[harmonic transition-state theory on optB88-vdW//rev-vdW-DF2] the reaction HCHO* → HCO* + H* on Rh(111) precovered with 2.5 Me-amd per nm², 1.57 nm² cell, Me-amd: N,N'-dimethylacetamidinate (remark: the same calculation in rev-vdW-DF2 missed its lab check on clean surfaces' barriers): log10(kf/s⁻¹) at 200 °C = 12.3, log10(kf/s⁻¹) at 300 °C = 12.5, log10(kf/s⁻¹) at 400 °C = 12.6, lg(k_rev/s⁻¹) at 300 °C, site-normalised, unit coverages = 7.1
[harmonic transition-state theory on optB88-vdW//rev-vdW-DF2] loss of one O atom from adsorbed O₃ to the Ru(0001) surface, leaving O₂* and O*, at a PF₃ precoverage of 2.9 per nm², 1.02 nm² surface supercell (remark: the same calculation in rev-vdW-DF2 missed its lab check on clean surfaces' barriers; an adsorbed state may be short-lived; only a state on top of the layer, and a chemisorbed one may have been missed; it may split as it lands; no saddle was found on the path): log10(kf/s⁻¹) at 200 °C = 12.6, log10(kf/s⁻¹) at 300 °C = 12.8, log10(kf/s⁻¹) at 400 °C = 13.0